Computed values

HSE06 run on hexagonal La2O3 (P-3m1), F on O's site, on the 1a site with 6 La + 6 O neighbours at a mean 2.94 Å (remark: this charge state isn't settled) finished: shortest F–La separation, defect charge -1 = 2.78 Å, displacement of F from the lattice site in charge state -1 = 0.00 Å